| crystal | symmetry | case | functional | remark | net moment [μB/atom] |
|---|---|---|---|---|---|
| Y2VAu3 | R-3m | - | DFT-PBEsol | - | 0.49 |
| CrHf2N3 | Immm | under biaxial strain of -1.5% in the (001) plane | OFR2 | - | 0.40 |
| CoIrRhW | I-4m2 | - | DFT (LDA) | - | 0.36 |
| CaReBr5Cl | P1 | - | DFT (LDA) | not the ground state | 0.38 |
| CoCu2Pt6W3 | Cmmm | - | optB88-vdW | - | 0.20 |
| GeCu2O4 | C2/c | +2.4% uniaxial strain along [100] | DFT-r2SCAN | - | 0.00 |
| CoFeSiTa | F-43m | - | TM | - | 0.50 |
| AgAl2CoLa | P4/mmm | using the MgLaCoAl2 cell parameters | DFT-PBEsol | - | 0.00 |
| Mn2Ge | P63/mmc | +1.5% shear strain between [0001] and [11-20] | r²SCAN+rVV10 | - | 2.11 |
| Cs2PuCl6 (dicesium plutonium hexachloride) | P-3m1 | - | PBEsol+U | - | 0.44 |
| CoNiS2 | P-4m2 | +1% [100] uniaxial strain | optB88-vdW | - | 0.00 |
| CMn8N | Fm-3m | - | DFT (LDA) | - | 2.18 |